diamond-cubic Ge [Fd-3m], substitutional Ca impurity, relaxed off-site Ca, interstitial–vacancy-like configuration, defect charge -2 | DFT-HSE06 (remark: its small supercell probably lowers the symmetry; from a small supercell, whose images affect the defect strongly) | distance r(Ca–Ge) to the 3 nearest Ge atoms adjacent to Ca or to its site before relaxation 2.84 Å | Ca–Ge bond-stretching force constant k (3 closest Ge among the neighbours of Ca and of its original site) 4.3 eV/Å² | d(Ca–Ge) for the 4th closest Ge atom among the neighbours of Ca and of its initial site 2.90 Å | Ca–Ge stretching force constant for the 4th nearest Ge among the neighbors of Ca and of its initial site 3.7 eV/Å² | Ca–Ge distance (5th to 7th nearest Ge among the neighbors of Ca and of its initial site) 3.25 Å | radial force constant for the 5th to 7th shortest Ca–Ge contacts (counting Ge atoms neighbouring Ca or its unrelaxed site) 1.0 eV/Å²